First-principles data

With HSEsol, we obtain for TiVGe2Si2 (C2, no. 5) (on the lattice of TiNbGe2Si2) a theoretical bandgap energy of 0.00 eV.

With AM05, we obtain for MoAl (Cmcm, no. 63) a theoretical bandgap energy of 0.00 eV.